YBiO3 (R3c) by r2SCAN shifted to the HSE06 gap+SOC -> direct-transition absorption onset at α = 1 × 10⁴ cm⁻¹ 4.00 eV, calculated optical absorption onset relative to Eg 0.15 eV, direct-transition absorption onset at α = 10 × 10⁴ cm⁻¹ 4.10 eV, α at 589 nm (direct transitions only) 0.00 per μm, ideal PCE at 0.5 μm absorber thickness (direct transitions only) 0.0 %
orthorhombic PuBa2RbBr8 (No. 47) by r2SCAN+rVV10 shifted to the HSE06 gap -> direct-transition absorption onset at α = 1 × 10⁴ cm⁻¹ 4.22 eV, calculated optical absorption onset relative to Eg 1.23 eV, direct-transition absorption onset at α = 10 × 10⁴ cm⁻¹ 5.80 eV, α at 589 nm (direct transitions only) 0.00 per μm, ideal PCE at 0.5 μm absorber thickness (direct transitions only) 0.2 %
triclinic GaHgCl4 (No. 2) by r2SCAN+rVV10 shifted to the HSE06 gap -> direct-transition absorption onset at α = 1 × 10⁴ cm⁻¹ 4.02 eV, calculated optical absorption onset relative to Eg 0.15 eV, direct-transition absorption onset at α = 10 × 10⁴ cm⁻¹ 4.04 eV, α at 589 nm (direct transitions only) 0.00 per μm, ideal PCE at 0.5 μm absorber thickness (direct transitions only) 0.0 %
hexagonal FrAs4O6Cl (No. 191) by r2SCAN+rVV10 shifted to the HSE06 gap -> direct-transition absorption onset at α = 1 × 10⁴ cm⁻¹ 4.91 eV, calculated optical absorption onset relative to Eg 0.21 eV, direct-transition absorption onset at α = 10 × 10⁴ cm⁻¹ 4.98 eV, α at 589 nm (direct transitions only) 0.00 per μm, ideal PCE at 0.5 μm absorber thickness (direct transitions only) 0.0 %
triclinic C22H24CuN4O4 (No. 2) by r2SCAN+rVV10 shifted to the HSE06 gap -> direct-transition absorption onset at α = 1 × 10⁴ cm⁻¹ 4.32 eV, calculated optical absorption onset relative to Eg 0.41 eV, direct-transition absorption onset at α = 10 × 10⁴ cm⁻¹ 5.22 eV, α at 589 nm (direct transitions only) 0.00 per μm, ideal PCE at 0.5 μm absorber thickness (direct transitions only) 0.0 %
monoclinic Bi2O2F6 (No. 14) by r2SCAN shifted to the HSE06 gap -> direct-transition absorption onset at α = 1 × 10⁴ cm⁻¹ 4.37 eV, calculated optical absorption onset relative to Eg 0.13 eV, direct-transition absorption onset at α = 10 × 10⁴ cm⁻¹ 6.92 eV, α at 589 nm (direct transitions only) 0.00 per μm, ideal PCE at 0.5 μm absorber thickness (direct transitions only) 0.0 %
C8H13N2O5P (Pc) by r2SCAN+rVV10 shifted to the HSE06 gap -> direct-transition absorption onset at α = 1 × 10⁴ cm⁻¹ 4.76 eV, calculated optical absorption onset relative to Eg 0.35 eV, direct-transition absorption onset at α = 10 × 10⁴ cm⁻¹ 4.91 eV, α at 589 nm (direct transitions only) 0.00 per μm, ideal PCE at 0.5 μm absorber thickness (direct transitions only) 0.0 %
triclinic C6H8BaN6O8 (No. 2) by r2SCAN+rVV10 shifted to the HSE06 gap -> direct-transition absorption onset at α = 1 × 10⁴ cm⁻¹ 6.08 eV, calculated optical absorption onset relative to Eg 0.05 eV, direct-transition absorption onset at α = 10 × 10⁴ cm⁻¹ 6.19 eV, α at 589 nm (direct transitions only) 0.00 per μm, ideal PCE at 0.5 μm absorber thickness (direct transitions only) 0.0 %
monoclinic C14H13NO4 (No. 7) by r2SCAN+rVV10 shifted to the HSE06 gap -> direct-transition absorption onset at α = 1 × 10⁴ cm⁻¹ 3.80 eV, calculated optical absorption onset relative to Eg 0.11 eV, direct-transition absorption onset at α = 10 × 10⁴ cm⁻¹ 4.45 eV, α at 589 nm (direct transitions only) 0.00 per μm, ideal PCE at 0.5 μm absorber thickness (direct transitions only) 0.3 %
monoclinic C16H15N (No. 4) by r2SCAN+rVV10 shifted to the HSE06 gap -> direct-transition absorption onset at α = 1 × 10⁴ cm⁻¹ 3.42 eV, calculated optical absorption onset relative to Eg 0.05 eV, direct-transition absorption onset at α = 10 × 10⁴ cm⁻¹ 3.53 eV, α at 589 nm (direct transitions only) 0.00 per μm, ideal PCE at 0.5 μm absorber thickness (direct transitions only) 1.6 %
orthorhombic C2H3Cl3 (No. 62) by r2SCAN+rVV10 shifted to the HSE06 gap -> direct-transition absorption onset at α = 1 × 10⁴ cm⁻¹ 6.51 eV, calculated optical absorption onset relative to Eg 0.40 eV, direct-transition absorption onset at α = 10 × 10⁴ cm⁻¹ 6.96 eV, α at 589 nm (direct transitions only) 0.00 per μm, ideal PCE at 0.5 μm absorber thickness (direct transitions only) 0.0 %
monoclinic Fe2NaFrCl8 (No. 12) by r2SCAN+U+rVV10 shifted to the HSE06 gap -> direct-transition absorption onset at α = 1 × 10⁴ cm⁻¹ 3.73 eV, calculated optical absorption onset relative to Eg 0.10 eV, direct-transition absorption onset at α = 10 × 10⁴ cm⁻¹ 3.88 eV, α at 589 nm (direct transitions only) 0.00 per μm, ideal PCE at 0.5 μm absorber thickness (direct transitions only) 0.5 %
monoclinic C13H19N3O2 (No. 4) by r2SCAN+rVV10 shifted to the HSE06 gap -> direct-transition absorption onset at α = 1 × 10⁴ cm⁻¹ 4.90 eV, calculated optical absorption onset relative to Eg 0.05 eV, direct-transition absorption onset at α = 10 × 10⁴ cm⁻¹ 4.90 eV, α at 589 nm (direct transitions only) 0.00 per μm, ideal PCE at 0.5 μm absorber thickness (direct transitions only) 0.0 %
triclinic C18H12O14Y2 (No. 2) by r2SCAN+rVV10 shifted to the HSE06 gap -> direct-transition absorption onset at α = 1 × 10⁴ cm⁻¹ 4.37 eV, calculated optical absorption onset relative to Eg 0.03 eV, direct-transition absorption onset at α = 10 × 10⁴ cm⁻¹ 4.79 eV, α at 589 nm (direct transitions only) 0.00 per μm, ideal PCE at 0.5 μm absorber thickness (direct transitions only) 0.0 %
monoclinic GdRaCl5 (No. 15) by r2SCAN+rVV10 shifted to the HSE06 gap -> direct-transition absorption onset at α = 1 × 10⁴ cm⁻¹ 5.42 eV, calculated optical absorption onset relative to Eg 0.15 eV, direct-transition absorption onset at α = 10 × 10⁴ cm⁻¹ 7.25 eV, α at 589 nm (direct transitions only) 0.00 per μm, ideal PCE at 0.5 μm absorber thickness (direct transitions only) 0.0 %
Ba2BiScO5 (Cmc21) by r2SCAN shifted to the HSE06 gap+SOC -> direct-transition absorption onset at α = 1 × 10⁴ cm⁻¹ 3.13 eV, calculated optical absorption onset relative to Eg 0.33 eV, direct-transition absorption onset at α = 10 × 10⁴ cm⁻¹ 3.98 eV, α at 589 nm (direct transitions only) 0.00 per μm, ideal PCE at 0.5 μm absorber thickness (direct transitions only) 2.8 %
monoclinic MnMg2Te3 (No. 9) by r2SCAN+rVV10 shifted to the HSE06 gap -> direct-transition absorption onset at α = 1 × 10⁴ cm⁻¹ 3.41 eV, calculated optical absorption onset relative to Eg 0.18 eV, direct-transition absorption onset at α = 10 × 10⁴ cm⁻¹ 3.57 eV, α at 589 nm (direct transitions only) 0.00 per μm, ideal PCE at 0.5 μm absorber thickness (direct transitions only) 1.7 %
tetragonal LiUO2(PO4)·4H2O (No. 85) by r2SCAN shifted to the HSE06 gap+SOC -> direct-transition absorption onset at α = 1 × 10⁴ cm⁻¹ 4.56 eV, calculated optical absorption onset relative to Eg 0.00 eV, direct-transition absorption onset at α = 10 × 10⁴ cm⁻¹ 5.35 eV, α at 589 nm (direct transitions only) 0.00 per μm, ideal PCE at 0.5 μm absorber thickness (direct transitions only) 0.0 %
triclinic C16H12Cl2O4 (No. 2) by r2SCAN+rVV10 shifted to the HSE06 gap -> direct-transition absorption onset at α = 1 × 10⁴ cm⁻¹ 4.46 eV, calculated optical absorption onset relative to Eg 0.07 eV, direct-transition absorption onset at α = 10 × 10⁴ cm⁻¹ 4.65 eV, α at 589 nm (direct transitions only) 0.00 per μm, ideal PCE at 0.5 μm absorber thickness (direct transitions only) 0.0 %
orthorhombic Zn2MgS3 (No. 44) by r2SCAN shifted to the HSE06 gap -> direct-transition absorption onset at α = 1 × 10⁴ cm⁻¹ 3.73 eV, calculated optical absorption onset relative to Eg 0.03 eV, direct-transition absorption onset at α = 10 × 10⁴ cm⁻¹ 4.73 eV, α at 589 nm (direct transitions only) 0.00 per μm, ideal PCE at 0.5 μm absorber thickness (direct transitions only) 0.5 %
monoclinic Bi2CaF8 (No. 12) by r2SCAN shifted to the HSE06 gap -> direct-transition absorption onset at α = 1 × 10⁴ cm⁻¹ 6.37 eV, calculated optical absorption onset relative to Eg 0.50 eV, direct-transition absorption onset at α = 10 × 10⁴ cm⁻¹ 6.44 eV, α at 589 nm (direct transitions only) 0.00 per μm, ideal PCE at 0.5 μm absorber thickness (direct transitions only) 0.0 %
yavapaiite-type BaGeP2O8 by r2SCAN shifted to the HSE06 gap -> direct-transition absorption onset at α = 1 × 10⁴ cm⁻¹ 7.20 eV, calculated optical absorption onset relative to Eg 0.66 eV, direct-transition absorption onset at α = 10 × 10⁴ cm⁻¹ 7.68 eV, α at 589 nm (direct transitions only) 0.00 per μm, ideal PCE at 0.5 μm absorber thickness (direct transitions only) 0.0 %
ErYNCl3 (C2/m) by r2SCAN+rVV10 shifted to the HSE06 gap (remark: 4f levels left out) -> direct-transition absorption onset at α = 1 × 10⁴ cm⁻¹ 3.93 eV, calculated optical absorption onset relative to Eg 0.79 eV, direct-transition absorption onset at α = 10 × 10⁴ cm⁻¹ 4.68 eV, α at 589 nm (direct transitions only) 0.00 per μm, ideal PCE at 0.5 μm absorber thickness (direct transitions only) 0.1 %
orthorhombic NbBiCa2O6 (No. 36) by r2SCAN shifted to the HSE06 gap -> direct-transition absorption onset at α = 1 × 10⁴ cm⁻¹ 4.92 eV, calculated optical absorption onset relative to Eg 0.58 eV, direct-transition absorption onset at α = 10 × 10⁴ cm⁻¹ 5.29 eV, α at 589 nm (direct transitions only) 0.00 per μm, ideal PCE at 0.5 μm absorber thickness (direct transitions only) 0.0 %